DFT-PBEsol gives the ledge along [0-11] characteristic of vicinal planes tilted towards (100) from the (211) face of W (Im-3m, no. 229) (no reconstruction, monolayer-high, from the (12 5 5) vicinal surface with 15.5 Å wide terraces) a lowering of the step energy by relaxation (per period) of -6 meV, a number of missing neighbours per period (within 3.28 Å, beyond the terraces') of 0.67, a step period of 4.46 Å and a step height of 1.29 Å. DFT (r2SCAN) predicts that a Ga atom (bonded to 4 O; 2.38 Å from the defect) at an O vacancy holding one H (charge +1; as H on metal; the missing O was bonded to 1 In, 2 Ga and 1 Zn; nearest metals Ga at 2.0 Å, Zn at 2.1 Å, In at 2.3 Å, Ga at 2.4 Å and Ga at 3.4 Å) in amorphous In-Ga-Zn oxide (In:Ga:Zn = 2:3:1) (remark: such values missed their lab check; a learned potential made the glass; includes a lasting rearrangement of the glass) has a quadrupole coupling C_Q of ⁷¹Ga of -16.7 MHz and a field-gradient asymmetry η of 0.38. rev-vdW-DF2 predicts that SiHCl2 adsorbed on Si-terminated IrSi(011) (axes b < a < c) precovered with 4.4 PF3 per nm² (periodic surface cell of 1.57 square nanometres) (remark: this method missed its lab check on clean surfaces) has a formation energy (against HCl(g), SiH4(g) and H2(g)) of -1.81 eV. r2SCAN+rVV10 predicts that the reaction AsH2C(CH3)3(g) → AsHC(CH3)3* + H* (dissociative adsorption; AsHC(CH3)3 goes to the Ga atom and H to the P atom) at the two atoms of one dimer (bare Ga and bare P) on clean GaP(001)-2×4 with mixed dimers (computational cell spanning 2.36 nm^2) (remark: this method missed its lab check on barriers) has an activation barrier (from the adsorbed state) of 0.87 eV, a transition-state energy (relative to the separated reactants) of -0.04 eV and a reverse barrier of 1.12 eV. r2SCAN+rVV10 predicts that H-terminated Si(110) (one H per top Si atom) with 4.8 H per nm² replaced by I (in-plane supercell area: 1.25 nm2) (remark: from a provisional projection) has a mean ICOHP of the intact back bonds to Si before the modification (surface Si bonded to 1 I of the added atoms) of -5.56 eV and a mean ICOHP of the intact back bonds to Si after the modification (surface Si bonded to 1 I of the added atoms) of -5.57 eV. hybrid DFT (HSE06) gives a defect pair of a substitutional nitrogen impurity at the oxygen site and a substitutional hafnium impurity at the aluminum site (N_O–Hf_Al) in α-Al2O3 (R-3c, no. 167) (charge -1, spin 1/2, about C1 symmetry, nucleus: N with 3 Al at 1.82 to 1.92 Å and 1 Hf at 2.05 Å, part of the defect, 2.05 Å from the atom with the most spin) an isotropic ¹⁴N hyperfine coupling a of -1.03 MHz, an axial ¹⁴N hyperfine coupling b (A∥ = a + 2b) of 0.31 MHz, a quadrupole coupling eQVzz/h of ¹⁴N of -1.32 MHz, a field-gradient asymmetry η of 0.36, a net spin on the atom (in its Voronoi cell) of 0.000 electrons and a net s spin on the atom (in its PAW sphere) of -0.001 electrons. optB88-vdW//rev-vdW-DF2 predicts that the reaction Ir(hfac)(CO)2(g) + 10 H2O(g) → Ir(s) + 7 CO2(g) + 15/2 H2(g) + 6 HF(g) (hfac: hexafluoroacetylacetonate) (remark: this method missed its lab check, putting depositions too far uphill) has an electronic reaction energy of -0.51 eV, a reaction free energy with each gas at 1 bar (200 °C) of -7.64 eV, a reaction free energy with each gas at 1 bar (300 °C) of -8.80 eV and a reaction free energy with each gas at 1 bar (400 °C) of -9.98 eV. RPBE//rev-vdW-DF2 gives CH3NH* → CH2NH* + H* on the Al-terminated Ni2Al3(10-11) surface (remark: not checked against measurements) a reaction energy (each species adsorbed separately) of 0.16 eV. hybrid DFT (HSE06) predicts that W on In's site next to a vacancy of Ga in InGaZnO4 (P2/m) (with its cations ordered, on the In site with 6 O neighbours at a mean 2.19 Å, net spin 2 μB at charge +2 and 1 μB at charge +1) (remark: such values missed their lab check) has an emission width at 0 K (electron capture at charge +2) of 0.44 eV. r2SCAN ΔSCF predicts that a defect pair of a sulfur vacancy defect and a substitutional tantalum impurity at the molybdenum site (v_S–Ta_Mo) in molybdenite (MoS2) (P6_3/mmc, no. 194) (2H polytype, at the measured lattice, charge -1, atom: Ta with 5 S at 2.41 to 2.43 Å and 2 Mo at 3.08 Å, part of the defect) (remark: such values missed their lab check, which had only other elements; the frozen core may make Ta's shifts 10 to 20% too large) has a core-level Ta 4f binding-energy shift (relative to Ta on Mo's site at charge -1) of 0.06 eV, an initial-state part of the Ta 4f shift (relative to Ta on Mo's site at charge -1) of 0.12 eV and a final-state (screening) part of the Ta 4f shift (relative to Ta on Mo's site at charge -1) of -0.06 eV. ωB97M-V//ωB97X-D3(BJ) predicts that the gas-phase ion-pair formation e⁻ + Co(CO)2(NO)(NCMe) → Co(CO)2(NCMe)⁺ (rearranged) + NO⁻ + e⁻ (NCMe: acetonitrile) (remark: not checked against measurements; spin-contaminated) has a thermochemical threshold energy at 0 K of 7.02 eV. DD-r2SCAN gives Sn on Zr's site in monoclinic ZrO2 (P21/c) (net spin 1 μB at charge +1 and 0 μB at charge 0) (remark: the carrier changes its orbital on the way; the host also self-traps holes; from an extrapolated curve; such barriers missed their lab check, and real ones can be far lower) a classical capture barrier from the configuration-coordinate curves (hole capture at charge 0) of 0.05 eV and a Marcus capture barrier (hole capture at charge 0) of 0.06 eV. LAK ΔSCF on r2SCAN geometries gives an In atom (neighbours O at 2.11, 2.14, 2.29, 2.31 and 2.35 Å; H at 1.80 Å; nearest metal Ga at 3.19 Å; 1.8 Å from the defect) at two interstitial H from a split H2 (charge 0; as one H on metal and a hydroxyl; the metals nearest to either H are In at 1.8 Å, Ga at 2.3 Å, In at 2.7 Å, In at 2.7 Å and In at 2.8 Å) in amorphous ternary oxide containing indium and gallium in a mole ratio of 1 to 1 (remark: not checked against measurements; a learned potential made the glass) a core-level In 3d binding-energy shift (relative to its element's mean in the defect-free film) of -0.35 eV. TASK on r2SCAN geometries gives InAlP2 (P-4m2) with Cd on 12.5% of the In sites (1.4×10²¹ cm⁻³) (ordered alloy, periodic array of neutral dopants, at the undoped r2SCAN lattice, no spin-orbit coupling) (remark: not checked against measurements) a Fermi level below the valence band edge of 0.273 eV and a Fermi level below the conduction band edge of 2.801 eV. HSE06 on r2SCAN geometries gives an O atom (bonded to 2 Ga and 1 Zn; 4.00 Å from the defect) at interstitial H (charge -1; as a hydroxyl; nearest metals Zn at 2.4 Å, Zn at 2.5 Å, Ga at 2.6 Å, Zn at 2.7 Å and Ga at 2.9 Å) in amorphous ternary oxide containing gallium and zinc in a mole ratio of 1 to 1 (remark: such values missed their lab check; a learned potential made the glass; metals trap two of the electrons) a quadrupole coupling C_Q of ¹⁷O of 5.07 MHz. HSE06 ΔSCF predicts that an O atom (bonded to 2 Ga at 1.85 Å and 1 Zn at 1.92 Å; 2.8 Å from the defect's centre; 1.4 Å into the amorphous InGa3Zn2O8 from the interface) at interstitial O (charge -2; 0.8 Å into the amorphous InGa3Zn2O8 from the interface) in a stack of amorphous InGa3Zn2O8 with an amorphous Al2O3 overlayer (remark: atoms' shifts narrowly missed their lab check; one small model of the interface; includes a wider rearrangement of the stack; atoms move off their sites) has a core-level O 1s binding-energy shift (relative to the same atom without the defect) of -0.49 eV.